Simulation summary

Crystal; Space group; Case; Theory; Remark; Result; experiment
cubic intermetallic PdCuZn2; Fm-3m, #225; (110) surface plane; RPBE; -; "adsorption energy of O by RPBE 0.52 eV; adsorption energy of CO by RPBE -0.58 eV; adsorption energy of O less that of CO by RPBE 1.10 eV"; -
Mg2GaSbO6; R3; ion: Cu, by: interstitial; the learned potential PET-MAD (on structures that it relaxed and DFT didn't); -; "migration barrier for interstitial Cu, by a learned potential 0.80 eV; migration barrier for interstitial Cu in all three directions, by a learned potential 1.97 eV"; -
Si: silicon with 4 Si added, in charge state +2, structure a3770e; -; -; our DFT code (PBEsol); -; energy from the start 1.94 eV; -
orthorhombic SrSbF5; Pbcm, #57; -; r2SCAN; -; "depth of the self-trapped hole's level 3.26 eV; hole self-trapping energy 1.43 eV"; -
cubic PaPd3B (protactinium palladium boride); Pm-3m, #221; NM calculation; r2SCAN; -; "density 11.47 g/cm³; cohesive energy 5.22 eV/atom; states at Fermi level 1.277 per eV per atom"; -
rhombohedral InAlF6 (indium aluminum fluoride); R-3, #148; -; r2SCAN; -; volume 12.5 Å³ per atom; -
cubic intermetallic LuMoRu2; Fm-3m, #225; -; r2SCAN+rVV10; -; volume 16.0 Å³ per atom; -
arsenic-doped ZnTe with a dopant concentration of 10^16.7 cm⁻³, grown at 600 °C and anion share 0.2; -; -; VASP (PBEsol with hybrid band edges); -; "log10 of the holes per cm³ 16.67; log10 of the compensating charge per cm³ 12.85; log10 of the solubility per cm³ 18.60; supersaturation -0.646 eV"; -
tetragonal intermetallic AcPtInSn2; P4/nmm, #129; -; r2SCAN; -; formation energy -0.74 eV per atom; -
hexagonal NaNbTe2 (sodium niobium telluride); P6_3/mmc, #194; -; r2SCAN+rVV10; -; formation energy -0.77 eV per atom; -
monoclinic intermetallic Ba2IrGa; P2_1/m, #11; -; r2SCAN; -; formation energy -0.40 eV per atom; -
rhombohedral MnClF; R-3m, #166; -; r2SCAN+rVV10; -; magnetic moment 0.00 μB per atom; -
BaSrSnO4; I4mm; -; r2SCAN+rVV10; -; "density 6.24 g/cm³; energy above competing phases 15 meV/atom; cohesive energy 5.41 eV/atom"; -
orthorhombic KNi4Se2 (potassium nickel selenide); Cmmm, #65; -; PBE; -; magnetic moment 0.00 μB per atom; -
Heusler Au2ZrIn; Fm-3m, #225; (331) surface plane; r2SCAN; -; surface energy 1.08 J/m²; -
tetragonal intermetallic LaIrInSn2; P4/nmm, #129; (001) surface plane; learned potential, on a structure that it relaxed and DFT didn't; -; "adsorption energy of C by a learned potential, which relaxed the structure 2.55 eV; adsorption energy of CH3 by a learned potential, which relaxed the structure 0.50 eV; adsorption energy of C less that of CH3 by a learned potential, which relaxed the structure 2.05 eV"; -
Ca2HfSe4; Fd-3m; -; r2SCAN; -; volume 28.9 Å³ per atom; -
rhombohedral intermetallic CaRh3; R-3m, #166; (0001) surface plane; PET-MAD; -; "transition-state energy for splitting N2 by a learned potential, which relaxed the structures 0.83 eV; adsorption energy of whole N2 by a learned potential, which relaxed the structures -1.15 eV; energy of N2's fragments side by side by a learned potential, which relaxed the structures -0.05 eV"; -
tetragonal YZnAs2 (yttrium zinc arsenide); P4/nmm, #129; -; r2SCAN; -; magnetic moment 0.00 μB per atom; -
rhombohedral Li6TlSbO6; R-3m, #166; -; r2SCAN; -; magnetic moment 0.00 μB per atom; -
orthorhombic V3GaN (vanadium gallium nitride); Cmcm, #63; -; r2SCAN; the magnetic order is undecided; magnetic moment 0.00 μB per atom; -
tetragonal WO2I2 (tungsten(VI) dioxydiiodide); I4/mmm, #139; -; rev-vdW-DF2; -; "energy above competing phases -42 meV/atom; states at Fermi level 0.21 per eV per atom"; -
Cl–Si(NH)–O–Si–NH2 dimers at +2% strain; -; -; PBE; -; strain and crowding energy 0.60 eV per dimer; -
alpha-quartz germanium oxide; P3_121, #152; -; r2SCAN+rVV10; -; magnetic moment 0.00 μB per atom; -
Ta2B; I4/mcm; -; r2SCAN; -; formation energy -0.59 eV per atom; -
monoclinic Lu2HgS4 (lutetium mercury sulfide); P2/c, #13; -; r2SCAN+rVV10; -; volume 24.8 Å³ per atom; -
Ru(0001)-supported Rh3Pt overlayer (applied strain −2%, 200 °C, 10000 Pa); -; -; VASP (RPBE); -; "lowest exchange energy with the second layer 0.28 eV; barrier of O + H 1.18 eV; barrier of OH + H 0.78 eV; log10 of the cleaning time in seconds 0.37"; -
orthorhombic Th2PtSnGe2 (thorium platinum tin germanide); Imm2, #44; NM calculation; r2SCAN+rVV10; -; calculated band gap 0.00 eV; -
C-doped GaAs (10^18.5 cm⁻³) grown at 725 °C with an anion share of 0; -; -; VASP (PBEsol with hybrid band edges); in holes, at the solubility limit; log10 of the doping limit per cm³ 16.09; -
TiN/HfO2 (1.8 nm)/SiO2 (0.7 nm) stack with 1 Ga in the cap plane, 3 vacancies in the oxygen plane and 4 vacancies in the contact plane; -; -; our DFT code (r2SCAN); -; "threshold voltage 0.0408 V; log10 of the gate leakage -2.77 A/cm²; effective work function 4.25 eV"; -
Ca2P2O7; P21/c; -; r2SCAN; -; formation energy -3.00 eV per atom; formation enthalpy = -3336.7 kJ/mol (α, 298 K)
Br-terminated Si-face 3C-SiC(111) under −2.4% strain; -; -; PBEsol; -; grafting energy 0.423 eV per site; -